DFT results

We ran DFT-HSE06 on a substitutional tantalum impurity in diamond cubic silicon in Fd-3m, no. 227 (charge -1, spin 1, about Td symmetry, nucleus: Si with 4 Si at 2.35 to 2.36 Å, 7.72 Å from the atom with the most spin, mean of 12 alike) (remark: the isotropic part lacks core polarization) and found that its Si-29 contact hyperfine constant is -1.43 MHz and its ²⁹Si anisotropic hyperfine parameter b (with A∥ = a + 2b) is 0.06 MHz.